{"formula": "reaction HfCpCl3* → HfCl3* + (Cp)* on Si-terminated HfSi(210) (axes b < c < a)", "xc": "r2SCAN+rVV10//rev-vdW-DF2", "remark": "this method puts whole depositions too far uphill", "reaction energy (each species adsorbed separately) [eV]": -0.01}
{"formula": "bond cleavage in adsorbed SiH2N(CH3)2 yielding SiHN(CH3)2* + H* on the Mo/Si termination of tetragonal MoSi2(110)", "xc": "rev-vdW-DF2", "remark": "not checked against measurements", "reaction energy (each species adsorbed separately) [eV]": -0.02}
{"formula": "the reaction Cu(CF3C(O)CC(CF3)O)(vtms)* → Cu(vtms)* + CF3C(O)CC(CF3)O* on Al/Cu-terminated θ-CuAl2(101)", "case": "vtms: vinyltrimethylsilane, SiC5H12", "xc": "optB88-vdW//rev-vdW-DF2", "remark": "this method puts whole depositions too far uphill; a bond is so stretched that an adsorbate may be little more than its pieces", "reaction energy (each species adsorbed separately) [eV]": -0.64}
{"formula": "Si(100)-(2×1):H with one H per dimer atom", "case": "etch step (*Si)2(*SiH)SiH + H2O2(g) → (*Si)(*SiH)SiH(OH) + *Si(OH) (H2O2 breaking the Si-Si back bond; doped with P; P in place of a subsurface Si, two bonds from the site), simulation box with 1.18 nm² in-plane area", "xc": "HSE06-D3(BJ)//r2SCAN+rVV10", "remark": "not checked against measurements; a state is metallic, and so sensitive to the k-mesh; for very heavy doping, and the dopant's effect is uncertain by about 0.1 eV; its electronic state is in doubt", "reaction energy (from the separated reactants to the product) [eV]": -3.91}
{"formula": "reaction cyclo[C(CH3)(Si)CHCHCHCH]* → (MeCp)* + Si* on Sc/Si-terminated ScSi(010) (axes c < a < b)", "xc": "optB88-vdW//rev-vdW-DF2", "remark": "not checked against measurements", "reaction energy (each species adsorbed separately) [eV]": -1.67}
{"formula": "bare Al(111) facet", "case": "reaction CCTBA → CO* + C11H10Co2O5* (dissociative adsorption), slab model with a 1.10 nm² lateral cell", "xc": "rev-vdW-DF2//r2SCAN+rVV10", "remark": "not checked against measurements", "reaction energy (from the separated reactants to the product) [eV]": -0.45, "reaction energy (from the separated reactants to the product, at the best site found) [eV]": -0.75}
{"formula": "reaction SiH2I2* → SiH2I* + I* on Si-terminated MnP-type RhSi(011) (axes b < a < c) precovered with 4.4 PF3 per nm²", "case": "slab area 1.58 × 10⁻¹⁴ cm² per cell", "xc": "r2SCAN+rVV10//rev-vdW-DF2", "remark": "not checked against measurements", "reaction energy (each species adsorbed separately) [eV]": -0.62}
{"formula": "CH3CH2OH* dissociation to CH3CH2O* + H* on (CH3)3CN/Mo(110) with 2.9 (CH3)3CN species/nm²", "case": "slab area 1.75 × 10⁻¹⁴ cm² per cell", "xc": "optB88-vdW//rev-vdW-DF2", "remark": "not checked against measurements", "reaction energy (each species adsorbed separately) [eV]": -1.52}
{"formula": "Al–I bond cleavage in surface-bound Al(CH3CH(CH2)CH3)2I, giving adsorbed Al(CH3CH(CH2)CH3)2 and adsorbed I, on Al-terminated D023 ZrAl3(110)", "xc": "RPBE//rev-vdW-DF2", "remark": "this method puts whole depositions too far uphill", "reaction energy (each species adsorbed separately) [eV]": -0.37}
{"formula": "otherwise hydrogen-terminated Ge(110) surface", "case": "reaction CH3* + H* → CH4(g) (recombinative desorption) at two top atoms that face each other across a trough (Ge-CH3 and Ge-H), slab model with a 1.36 nm² lateral cell", "xc": "r2SCAN+rVV10", "remark": "not checked against measurements; a state with two lone dangling bonds may have a lower, spin-polarized form", "reaction energy (to the separated products) [eV]": 1.25, "reaction energy (to the adsorbed products, before desorption) [eV]": 1.15, "desorption energy of the gaseous product [eV]": 0.10}
{"formula": "amorphous SiO2 with a surface OH density of 4.1 nm⁻²", "case": "reaction O-H* + O-B(NMe2)2* → (O)2B(NMe2)* + HNMe2 (later ligand exchange; following O-H* + B(NMe2)3 → O-B(NMe2)2* + HNMe2; the grafted B is bonded to one O of the surface), simulation box cross-sectional area: 1.45 nm2", "xc": "HSE06-D3(BJ)//r2SCAN+rVV10 with a ωB97M-V cluster correction", "remark": "not checked against measurements; one patch of a glass that a learned potential made", "reaction energy (to the separated products) [eV]": 0.23, "reaction energy (to the adsorbed products, before desorption) [eV]": -0.33, "desorption energy of the gaseous product [eV]": 0.56}
{"formula": "Ni(tmeda)Cl2* + AlCl3* → Ni(tmeda)Cl* + AlCl4* over Al-terminated Ni2Al3(10-11)", "case": "tmeda: tetramethylethylenediamine", "xc": "optB88-vdW//rev-vdW-DF2", "remark": "this method puts whole depositions too far uphill", "reaction energy (each species adsorbed separately) [eV]": 0.22}